SbCl5 (P21/c)
functional: LC-ωPBE
computed band gap: 8.52 eV

intermetallic CoFe₃PdNi₃ (Imm2)
functional: SevenNet-l3i5 (machine-learned potential)
lowest optical phonon at the zone centre (negative if imaginary): 46.65 cm⁻¹

C₆H₁₀Cl₄N₄Pd (P-1)
functional: rVV10
volume: 12.4 Å³ per atom

B₂Fe₂N₃Y₃ (I4/mmm), opposite spins on successive (101) layers
functional: MS1
remark: doubtful: it includes the strain energy of another functional's geometry
energy relative to the ferromagnetic start: 278.2 meV per Fe atom

AlB₅N₆ (P3m1), under 3 GPa pressure
functional: GFN1-xTB (tight binding)
volume: 6.7 Å³ per atom

ZrSnPtSe6 (P3m1)
functional: HSE06+D3
volume: 24.5 Å³ per atom

silver thallium telluride AgTlTe₂ (I-42d)
functional: r²SCAN
density: 6.683 g/cm³
mean distance to the nearest neighbour: 2.812 Å
lattice constant a: 6.549 Å
lattice constant c: 13.15 Å
mean distance from the Tl site to its 4 nearest neighbours: 2.899 Å

BaAg2As2 (I4/mmm), -0.8% uniaxial strain along [001]
functional: PBEsol
density of states within about 0.2 eV of the Fermi level: 0.401 states/eV per atom
energy relative to the unstrained cell: 0.216 meV/atom
uniaxial stress, positive in tension: -0.341 GPa

tin sulfide SnS (P2₁/m), (010) biaxial strain, ε = +1.5%
functional: r²SCAN
energy relative to the unstrained cell: 1.225 meV/atom
mean in-plane stress, positive in tension: 0.546 GPa

titanium zinc bromide Ti₂ZnBr₄ (C2/m), with the lattice vectors of Ti₂HgBr₄
functional: HSE12s
computed band gap: 0.33 eV

C₁₀H₄Sb₂S₂ (P2₁/c)
functional: r²SCAN+D4
computed band gap: 0.00 eV

BaCuPSe4 (I-4), on the lattice of BaCuPS4
functional: r²SCAN
elastic constant C11: 56.06 GPa
elastic constant C12: 28.63 GPa
elastic constant C13: 40.42 GPa
elastic constant C33: 49.73 GPa
elastic constant C44: -1.55 GPa

iron cobalt germanide FeCo₆Ge (P-6m2)
functional: LDA
bulk modulus: 234 GPa

Ti5Mo4 (P-3m1), +1.2% biaxial strain in the (10-10) plane
functional: r²SCAN+SOC
density of states within about 0.2 eV of the Fermi level: 1.126 states/eV per atom

chromium bismuth selenide CrBiSe₂ (R-3m), with the lattice vectors of CrBiS₂
functional: HSE06
computed band gap: 0.00 eV

bismuth ruthenium titanium oxide Bi₂RuTiO₆ (C2/m), under 8 GPa pressure
functional: r²SCAN
lattice constant a: 5.820 Å
lattice constant b: 5.388 Å
lattice constant c: 7.704 Å
density: 9.143 g/cm³
mean distance to the nearest neighbour: 2.018 Å
shortest distance from O to its first shell of neighbours: 1.898 Å